Simulation summary

perovskite compound KTaO₃, (111) film at 0% biaxial strain, space group Pm-3m, pseudocubic axes a ≤ b ≤ c, single domain at 0 K and fixed strain by r²SCAN+rVV10 with PBEsol's Born charges and ε∞ (remark: this method missed its lab check; the soft mode is very sensitive to the pseudopotentials) => large-signal εr (E ⊥ film plane, ±1 MV/cm) 160, P_ind normal to the film (E = 1 MV/cm) 14.11 μC/cm2, stored energy density U (E = 1 MV/cm, out of plane) 6.01 J/cm³